DFT results

Crystal & Space group & Case & Method & Result \\
\hline
Ba4CaTe5 & - & (11-20) film, about 10 Å thick ({110} on the underlying cubic axes), with Sr for the outermost Ba & PBEsol & calculated lowest direct band-gap energy E_dir 1.690 eV \\
FrPbCO3F & P-6m2 & (11-20) surface, 5.4 Å film & r2SCAN+rVV10 & calculated lowest direct band-gap energy E_dir 4.114 eV \\
Fr2TeS2 & Cmc2_1, orthorhombic & (110) surface plane, 6.4 Å thin film & HSE06 & calculated lowest direct band-gap energy E_dir 2.674 eV \\
RbKAg2Te2 & P-3m1, trigonal & - & HSE12s & calculated lowest direct band-gap energy E_dir 1.379 eV; hole eff. mass (directional harmonic avg.) 0.220 m_e \\
BaAs2P & C2/m, monoclinic & (001) surface plane, 4.5 Å thin film & PBEsol & calculated lowest direct band-gap energy E_dir 0.306 eV \\
SbBO3 & P-1, triclinic & - & r2SCAN+D3(BJ) & calculated lowest direct band-gap energy E_dir 3.965 eV \\
GeSi5 & P2/c, monoclinic & (010) surface plane, 10.9-Å-thick slab passivated with hydrogen & mTASK & calculated lowest direct band-gap energy E_dir 1.978 eV \\
Sr2YSbO6 & R-3, rhombohedral & - & r2SCAN+D3(BJ)-ATM & calculated lowest direct band-gap energy E_dir 5.011 eV \\
ZnGeO3 ilmenite & - & (10-11) surface plane, 4.1 Å thin film & HSEsol & calculated lowest direct band-gap energy E_dir 4.035 eV \\
Ge2Sb2Se5 & P-3m1, trigonal & two-dimensional structure, 1L nanosheet & LDA & calculated lowest direct band-gap energy E_dir 0.694 eV \\
Li3Ba2TaN4 & C2/c & (001) surface, 9.6 Å film & HSE06 & calculated lowest direct band-gap energy E_dir 1.982 eV \\
BaAlSiF & P4/nmm & (100) surface, 12.6 Å film & HISS & calculated lowest direct band-gap energy E_dir 0.420 eV \\